When a shorted capacitor of polar (Pca21) Hf0.5Zr0.5O2 (001) between V-ended VN(111) electrodes (8 cation planes thick, ordered alloy, rock-salt VN strained to fit the film, abrupt single-domain model, polarization counted from cubic fluorite) is calculated with RPBE on r²SCAN+rVV10 geometries (remark: the same calculation in r2SCAN+rVV10 missed its lab check; includes any change in the interface's bonding), the ΔΦ_B for electrons (P away from electrode − P toward electrode) is -0.32 eV.

When a shorted capacitor of polar (Pca21) Hf0.5Zr0.5O2 (001) between Ti-ended TiN(111) electrodes (10 cation planes thick, ordered alloy, rock-salt TiN strained to fit the film, abrupt single-domain model, polarization counted from cubic fluorite) is calculated with spin-polarized r²SCAN+rVV10 on geometries relaxed without spin (remark: the same calculation in r2SCAN+rVV10 missed its lab check; includes any change in the interface's bonding), the ΔΦ_B for electrons (P away from electrode − P toward electrode) is 0.30 eV.

We ran r²SCAN+rVV10 on a metal-ferroelectric-metal stack of (001)-oriented P4mm PbTiO3 and Pd(001) electrodes at zero bias (17 cation planes thick, ending in TiO2, fcc Pd strained to fit the film, abrupt single-domain model) (remark: this method missed its lab check; carriers spilled into the film in r2SCAN+rVV10, so barriers and fields reflect a pinned band edge, not the interface; includes any change in the interface's bonding) and found that its ΔΦ_B for electrons (P away from electrode − P toward electrode) is 1.09 eV, its thick-film-scaled change in the interfacial barrier E_C − E_F on ferroelectric switching (P away from minus toward the electrode) is 1.37 eV and its effective screening length is 0.066 angstrom.

When a shorted capacitor of polar (Pca21) Hf0.5Zr0.5O2 (111) between Ru(0001) electrodes (6 cation planes thick, ordered alloy, hcp Ru strained to fit the film, abrupt single-domain model, polarization counted from cubic fluorite, with 1/2 O removed and 1/2 F added for each outermost cation at its top interface, at the bottom electrode) is calculated with RPBE on r²SCAN+rVV10 geometries (remark: the same calculation in r2SCAN+rVV10 missed its lab check; includes any change in the interface's bonding), the ΔΦ_B for electrons (P away from electrode − P toward electrode) is -0.24 eV.

We ran RPBE on r²SCAN+rVV10 geometries on (0001)-oriented wurtzite-type GaN between Ti(0001) electrodes at zero bias (8 cation planes thick, hcp Ti strained to fit the film, single domain) (remark: the same calculation in r2SCAN+rVV10 missed its lab check; an electrode reconstructed; an interface reacted; carriers spilled into the film in r2SCAN+rVV10, so barriers and fields reflect a pinned band edge, not the interface; includes any change in the interface's bonding) and found that its ΔΦ_B for electrons (P away from electrode − P toward electrode) is -1.20 eV.

When a metal-ferroelectric-metal stack of (001)-oriented P4mm BaTiO3 and Pt(001) electrodes at zero bias (21 cation planes thick, ending in TiO2, fcc Pt strained to fit the film, abrupt single-domain model) is calculated with PBEsol with a finer k-mesh on r²SCAN+rVV10 geometries (remark: the same calculation in r2SCAN+rVV10 missed its lab check; carriers spilled into the film in r2SCAN+rVV10, so barriers and fields reflect a pinned band edge, not the interface; includes any change in the interface's bonding), the ΔΦ_B for electrons (P away from electrode − P toward electrode) is 0.45 eV.

When a wurtzite GaN(0001) thin-film capacitor with its top and bottom Au(111) electrodes shorted together (8 cation planes thick, fcc Au strained to fit the film, abrupt single-domain model) is calculated with r²SCAN+rVV10 (remark: this method missed its lab check; includes any change in the interface's bonding), the ΔΦ_B for electrons (P away from electrode − P toward electrode) is 0.81 eV, the thick-film-scaled change in the interfacial barrier E_C − E_F on ferroelectric switching (P away from minus toward the electrode) is 0.84 eV and the effective screening length is 0.028 angstrom.

We ran LDA on r²SCAN+rVV10 geometries on a short-circuited MoN(0001)/Hf0.5Zr0.5O2(111)/MoN(0001) capacitor with a polar Pca2_1 film and N-terminated electrodes (6 cation planes thick, ordered alloy, NiAs-type MoN strained to fit the film, abrupt single-domain model, polarization counted from cubic fluorite) (remark: the same calculation in r2SCAN+rVV10 missed its lab check; the electrode is strained by up to 5.4%; an electrode reconstructed; includes any change in the interface's bonding) and found that its ΔΦ_B for electrons (P away from electrode − P toward electrode) is 0.21 eV.

When a short-circuited W(110)/Hf0.5Zr0.5O2(001)/W(110) capacitor with a polar Pca2_1 film (8 cation planes thick, ordered alloy, at -1% biaxial strain, bcc W strained to fit the film, abrupt single-domain model, polarization counted from cubic fluorite) is calculated with TASK on r²SCAN+rVV10 geometries (remark: the same calculation in r2SCAN+rVV10 missed its lab check; includes any change in the interface's bonding), the ΔΦ_B for electrons (P away from electrode − P toward electrode) is -0.25 eV.

We ran PBEsol with a finer k-mesh on r²SCAN+rVV10 geometries on a shorted capacitor of tetragonal (P4mm) KNbO3 (001) between Ru-ended RuAl(001) electrodes (17 cation planes thick, ending in KO, CsCl-type RuAl strained to fit the film, abrupt single-domain model) (remark: the same calculation in r2SCAN+rVV10 missed its lab check; the electrode is strained by up to 5.8%; sensitive to the k-mesh; carriers spilled into the film in r2SCAN+rVV10, so barriers and fields reflect a pinned band edge, not the interface; includes any change in the interface's bonding) and found that its ΔΦ_B for electrons (P away from electrode − P toward electrode) is 0.26 eV.

When the short-circuited Ta/o-Hf0.5Zr0.5O2/Ta heterostructure (polar Pca2_1 phase, all layers (001)-oriented) (8 cation planes thick, ordered alloy, bcc Ta strained to fit the film, abrupt single-domain model, polarization counted from cubic fluorite) is calculated with PBEsol with a finer k-mesh on r²SCAN+rVV10 geometries (remark: the same calculation in r2SCAN+rVV10 missed its lab check; includes any change in the interface's bonding), the ΔΦ_B for electrons (P away from electrode − P toward electrode) is 0.30 eV.

When a short-circuited Mo(110)/Hf0.5Zr0.5O2(001)/Mo(110) capacitor with a polar Pca2_1 film (10 cation planes thick, ordered alloy, bcc Mo strained to fit the film, abrupt single-domain model, polarization counted from cubic fluorite) is calculated with PBEsol with a finer k-mesh on r²SCAN+rVV10 geometries (remark: the same calculation in r2SCAN+rVV10 missed its lab check; includes any change in the interface's bonding), the ΔΦ_B for electrons (P away from electrode − P toward electrode) is 0.18 eV.

When a wurtzite-phase Al0.67Sc0.33N (0001) layer between two grounded Hf-terminated HfN (111) contacts (8 cation planes thick, ordered alloy with zigzag chains of the rarer cation, rock-salt HfN strained to fit the film, abrupt single-domain model) is calculated with RPBE on r²SCAN+rVV10 geometries (remark: the same calculation in r2SCAN+rVV10 missed its lab check; a band edge is near the Fermi level in r2SCAN+rVV10, so carriers may spill into the film; includes any change in the interface's bonding), the ΔΦ_B for electrons (P away from electrode − P toward electrode) is 0.42 eV.

When a wurtzite ZnO(0001) thin-film capacitor with its top and bottom Au(111) electrodes shorted together (8 cation planes thick, fcc Au strained to fit the film, abrupt single-domain model) is calculated with LDA on r²SCAN+rVV10 geometries (remark: the same calculation in r2SCAN+rVV10 missed its lab check; an electrode reconstructed; carriers spilled into the film in r2SCAN+rVV10, so barriers and fields reflect a pinned band edge, not the interface; includes any change in the interface's bonding), the ΔΦ_B for electrons (P away from electrode − P toward electrode) is 0.46 eV.

We ran PBEsol on r²SCAN+rVV10 geometries on the NiSi2(001)/Pca2_1-ZrO2(001)/NiSi2(001) junction in short circuit with Ni termination of both electrodes (8 cation planes thick, fluorite-type NiSi2 strained to fit the film, abrupt single-domain model, polarization counted from cubic fluorite) (remark: the same calculation in r2SCAN+rVV10 missed its lab check; the electrode is strained by up to 5.8%; includes any change in the interface's bonding) and found that its ΔΦ_B for electrons (P away from electrode − P toward electrode) is -0.15 eV.

We ran TASK on r²SCAN+rVV10 geometries on a P4mm PbTiO3(001) ferroelectric capacitor with RuO2-terminated SrRuO3(001) top and bottom electrodes in short circuit (17 cation planes thick, ending in PbO, cubic perovskite SrRuO3 strained to fit the film, abrupt single-domain model, with Ba in place of all the outermost cations at its top interface, at the bottom electrode) (remark: the same calculation in r2SCAN+rVV10 missed its lab check; carriers spilled into the film in r2SCAN+rVV10, so barriers and fields reflect a pinned band edge, not the interface; sensitive to spin; a band edge is near the Fermi level in r2SCAN+rVV10, so carriers may spill into the film; includes any change in the interface's bonding) and found that its ΔΦ_B for electrons (P away from electrode − P toward electrode) is 1.14 eV.

When a shorted capacitor of wurtzite Al0.67Sc0.33N (0001) between Al(111) electrodes (8 cation planes thick, ordered alloy with zigzag chains of the rarer cation, fcc Al strained to fit the film, abrupt single-domain model, with 1 N removed and 1 O added for each outermost cation at its top interface, at the top electrode) is calculated with r²SCAN+rVV10 (remark: this method missed its lab check; an electrode reconstructed; carriers spilled into the film in r2SCAN+rVV10, so barriers and fields reflect a pinned band edge, not the interface; includes any change in the interface's bonding), the ΔΦ_B for electrons (P away from electrode − P toward electrode) is 1.10 eV, the thick-film-scaled change in the interfacial barrier E_C − E_F on ferroelectric switching (P away from minus toward the electrode) is 1.13 eV and the effective screening length is 0.047 angstrom.

When a short-circuited Ti(0001)/HfO2(001)/Ti(0001) capacitor with a polar Pca2_1 film (8 cation planes thick, hcp Ti strained to fit the film, abrupt single-domain model, polarization counted from cubic fluorite) is calculated with PBEsol on r²SCAN+rVV10 geometries (remark: the same calculation in r2SCAN+rVV10 missed its lab check; includes any change in the interface's bonding), the ΔΦ_B for electrons (P away from electrode − P toward electrode) is 0.24 eV.

When a shorted capacitor of tetragonal (P4mm) PbTiO3 (001) between Pt(001) electrodes (17 cation planes thick, ending in PbO, fcc Pt strained to fit the film, abrupt single-domain model, with Ca in place of all the outermost cations at its top interface, at the bottom electrode) is calculated with LDA on r²SCAN+rVV10 geometries (remark: the same calculation in r2SCAN+rVV10 missed its lab check; carriers spilled into the film in r2SCAN+rVV10, so barriers and fields reflect a pinned band edge, not the interface; includes any change in the interface's bonding), the ΔΦ_B for electrons (P away from electrode − P toward electrode) is 0.08 eV.

When a short-circuited MIM structure (insulator: wurtzite AlN(0001), electrodes: NiAl(110)) (8 cation planes thick, CsCl-type NiAl strained to fit the film, abrupt single-domain model) is calculated with PBEsol on r²SCAN+rVV10 geometries (remark: the same calculation in r2SCAN+rVV10 missed its lab check; the electrode is strained by up to 6.0%; includes any change in the interface's bonding), the ΔΦ_B for electrons (P away from electrode − P toward electrode) is -0.41 eV.

We ran PBEsol on r²SCAN+rVV10 geometries on the NiSi2(111)/Pca2_1-HfO2(111)/NiSi2(111) junction in short circuit with Si termination of both electrodes (6 cation planes thick, fluorite-type NiSi2 strained to fit the film, abrupt single-domain model, polarization counted from cubic fluorite) (remark: the same calculation in r2SCAN+rVV10 missed its lab check; the electrode is strained by up to 6.5%; includes any change in the interface's bonding) and found that its ΔΦ_B for electrons (P away from electrode − P toward electrode) is -0.42 eV.

When a shorted capacitor of polar (Pca21) ZrO2 (111) between W(111) electrodes (6 cation planes thick, bcc W strained to fit the film, abrupt single-domain model, polarization counted from cubic fluorite) is calculated with LDA on r²SCAN+rVV10 geometries (remark: the same calculation in r2SCAN+rVV10 missed its lab check; the electrode is strained by up to 7.2%; includes any change in the interface's bonding), the ΔΦ_B for electrons (P away from electrode − P toward electrode) is -0.16 eV.

When a wurtzite-phase Al0.67Sc0.33N (0001) layer between two grounded Ti-terminated TiN (111) contacts (8 cation planes thick, ordered alloy with zigzag chains of the rarer cation, rock-salt TiN strained to fit the film, single domain, with 1/3 N added for each outermost cation at its top interface, at the top electrode) is calculated with RPBE on r²SCAN+rVV10 geometries (remark: the same calculation in r2SCAN+rVV10 missed its lab check; the electrode is strained by up to 5.6%; an interface reacted; carriers spilled into the film in r2SCAN+rVV10, so barriers and fields reflect a pinned band edge, not the interface; includes any change in the interface's bonding), the ΔΦ_B for electrons (P away from electrode − P toward electrode) is -1.84 eV.

We ran LDA on r²SCAN+rVV10 geometries on a shorted capacitor of tetragonal (P4mm) PbTiO3 (001) between Al(001) electrodes (17 cation planes thick, ending in TiO2, fcc Al strained to fit the film, abrupt single-domain model) (remark: the same calculation in r2SCAN+rVV10 missed its lab check; sensitive to the k-mesh; carriers spilled into the film in r2SCAN+rVV10, so barriers and fields reflect a pinned band edge, not the interface; includes any change in the interface's bonding) and found that its ΔΦ_B for electrons (P away from electrode − P toward electrode) is 0.18 eV.

When a short-circuited Rh(111)/ZrO2(001)/Rh(111) capacitor with a polar Pca2_1 film (8 cation planes thick, fcc Rh strained to fit the film, abrupt single-domain model, polarization counted from cubic fluorite) is calculated with PBEsol with a finer k-mesh on r²SCAN+rVV10 geometries (remark: the same calculation in r2SCAN+rVV10 missed its lab check; includes any change in the interface's bonding), the ΔΦ_B for electrons (P away from electrode − P toward electrode) is -0.34 eV.

When a PbTiO3(001) thin-film capacitor (polar tetragonal P4mm phase) with TiN(001) electrodes at zero bias (short circuit) (16 cation planes thick, ending in TiO2 below and PbO above, rock-salt TiN strained to fit the film, abrupt single-domain model, at the top electrode) is calculated with r²SCAN+rVV10 (remark: this method missed its lab check; the electrode is strained by up to 8.1%; sensitive to the k-mesh; carriers spilled into the film in r2SCAN+rVV10, so barriers and fields reflect a pinned band edge, not the interface; includes any change in the interface's bonding), the ΔΦ_B for electrons (P away from electrode − P toward electrode) is 0.10 eV, the thick-film-scaled change in the interfacial barrier E_C − E_F on ferroelectric switching (P away from minus toward the electrode) is 0.11 eV and the effective screening length is 0.005 angstrom.

We ran TASK on r²SCAN+rVV10 geometries on a shorted capacitor of polar (Pca21) ZrO2 (111) between Pt(111) electrodes (6 cation planes thick, fcc Pt strained to fit the film, abrupt single-domain model, polarization counted from cubic fluorite) (remark: the same calculation in r2SCAN+rVV10 missed its lab check; includes any change in the interface's bonding) and found that its ΔΦ_B for electrons (P away from electrode − P toward electrode) is 0.10 eV.

When a shorted capacitor of wurtzite Zn0.67Mg0.33O (0001) between Nb-ended NbN(111) electrodes (8 cation planes thick, ordered alloy with zigzag chains of the rarer cation, rock-salt NbN strained to fit the film, single domain) is calculated with PBEsol with a finer k-mesh on r²SCAN+rVV10 geometries (remark: the same calculation in r2SCAN+rVV10 missed its lab check; an interface reacted; carriers spilled into the film in r2SCAN+rVV10, so barriers and fields reflect a pinned band edge, not the interface; includes any change in the interface's bonding), the ΔΦ_B for electrons (P away from electrode − P toward electrode) is 0.63 eV.

When a shorted capacitor of polar (Pca21) Hf0.5Zr0.5O2 (001) between Ti-ended TiC(111) electrodes (8 cation planes thick, ordered alloy, rock-salt TiC strained to fit the film, abrupt single-domain model, polarization counted from cubic fluorite) is calculated with RPBE on r²SCAN+rVV10 geometries (remark: the same calculation in r2SCAN+rVV10 missed its lab check; includes any change in the interface's bonding), the ΔΦ_B for electrons (P away from electrode − P toward electrode) is 0.22 eV.

When a P4mm PbZr0.5Ti0.5O3(001) ferroelectric capacitor with SrO-terminated SrMoO3(001) top and bottom electrodes in short circuit (17 cation planes thick, ending in (Zr,Ti)O2, ordered alloy, cubic perovskite SrMoO3 strained to fit the film, abrupt single-domain model) is calculated with r²SCAN+rVV10 (remark: this method missed its lab check; carriers spilled into the film in r2SCAN+rVV10, so barriers and fields reflect a pinned band edge, not the interface; includes any change in the interface's bonding), the ΔΦ_B for electrons (P away from electrode − P toward electrode) is 1.85 eV, the thick-film-scaled change in the interfacial barrier E_C − E_F on ferroelectric switching (P away from minus toward the electrode) is 2.33 eV and the effective screening length is 0.122 angstrom.

When a shorted capacitor of tetragonal (P4mm) BaTiO3 (001) between RuO2-ended SrRuO3(001) electrodes (17 cation planes thick, ending in BaO, cubic perovskite SrRuO3 strained to fit the film, abrupt single-domain model, with Pb in place of all the outermost cations at its top interface, at the top electrode) is calculated with RPBE on r²SCAN+rVV10 geometries (remark: the same calculation in r2SCAN+rVV10 missed its lab check; sensitive to spin; a band edge may be pinned at the Fermi level; a band edge is near the Fermi level in r2SCAN+rVV10, so carriers may spill into the film; includes any change in the interface's bonding), the ΔΦ_B for electrons (P away from electrode − P toward electrode) is 0.55 eV.

When a shorted capacitor of wurtzite Al0.67Sc0.33N (0001) between Pt(111) electrodes (8 cation planes thick, ordered alloy with zigzag chains of the rarer cation, fcc Pt strained to fit the film, abrupt single-domain model, with Al in place of all the outermost cations at its top interface, at the top electrode) is calculated with LDA on r²SCAN+rVV10 geometries (remark: the same calculation in r2SCAN+rVV10 missed its lab check; includes any change in the interface's bonding), the ΔΦ_B for electrons (P away from electrode − P toward electrode) is 0.07 eV.